tetragonal CaCuFeGe2 in #119 by AM05 (remark: not the ground state) → magnetization M 0.44 μB per atom
tetragonal Sc3Cu4 in #139, +1.6% biaxial strain in the (001) plane, other dimensions held by HISS → magnetization M 0.13 μB per atom
orthorhombic KU2Se6 in #71 by MS-B86bl (remark: doubtful: the k-mesh, or the interpolation on it, may be too coarse) → magnetization M 0.39 μB per atom
trigonal RuCo6Ag3 in #156 by DFT-LDA → magnetization M 0.86 μB per atom
orthorhombic MnRhPtNi in #47 by GGA-PBEsol → magnetization M 0.96 μB per atom
tetragonal Co2Pd2GeSi in #99 by r²SCAN → magnetization M 0.40 μB per atom
trigonal Na3CrF6 in #163 by r2SCAN+rVV10 → magnetization M 0.30 μB per atom
Co2RuSi2 in R3m, on the lattice of Co2NiSi2 by HISS → magnetization M 0.42 μB per atom